β-Ga2O3 (C2/m, no. 12), Sn_Ga–Fe_Ga, in its lowest form at each charge
functional: HSE
remark: the supercell may bias an open shell's anisotropy; not checked against measurements
ΔE_f (q = +1, E_F = E_VBM) at a hydrostatic volume change ΔV/V_0 = -1.5%: 137 meV
ΔE_f (q = +1, E_F = E_VBM) at a hydrostatic volume change ΔV/V_0 = +1.5%: -134 meV
change in defect formation energy at -2% biaxial strain in the (001) plane for charge state +1, with the Fermi level at the VBM: 252 meV
change in defect formation energy at +2% biaxial strain in the (001) plane for charge state +1, with the Fermi level at the VBM: -156 meV
ΔE_f (q = +1, E_F = E_VBM) at -1% strain under uniaxial stress along [100]: 22 meV
ΔE_f (q = +1, E_F = E_VBM) at +1% strain under uniaxial stress along [100]: -20 meV